First-principles data

## PuCaO₄(112̄0) slab [R3̄m, no. 166], 3.8 Å slab
PBEsol results
CBM depth below vacuum: 3.91 eV

## delafossite ScAgO2 [R-3m], (11-20) surface, 4.8 Å film
optB88-vdW results
surface formation energy: 1.38 J/m^2

## W₅Nb₃ [Im3̄m, no. 229]
r2SCAN results
electronic density of states near the Fermi level (within about 0.4 eV): 0.510 states/eV per atom

## ordered W₀.₅Mo₀.₅Ge₀.₅Si₁.₅ [P4/mmm, no. 123], Ge_Mo[0] defect, relative to the pure elements, supercell of 48 atoms
PET-OMat-S (machine-learned potential) results
energy of formation: 4.75 eV

## post-perovskite calcium iridate(1 1 0) slab, 12.1 Å slab
HSE06 results
remark: doubtful
maximum atom-resolved spin moment: 0.557 Bohr magnetons

## GaAl₃In₂P₆ [Cm, no. 8]
PET-OMAD-S (machine-learned potential) results
cell volume per atom: 22.1 Å³/atom

## Cu₂V(1 1 0) slab [I4/mmm, no. 139], 8.8 Å slab
HSE06 results
electronic density of states near the Fermi level (within about 0.2 eV): 0.612 states/eV per atom

## PdLaMg₂ [Cmcm, no. 63], Al_Mg defect, on 1 of 12 sublattice sites
r²SCAN+rVV10 results
substitution energy: -0.51 eV